Q: What does DFT (r2SCAN) give for Ca2SnO4 (dicalcium stannate) (space group Imma, #74)?
A: The cell length a is 6.476 Å, the lattice constant b is 6.646 Å and the cell length c is 9.519 Å.

Task: estimate the r2SCAN+D3(BJ) result for LaF2I (space group R-3m, #166).
Answer: cell length a 4.214 Å and cell length c 34.69 Å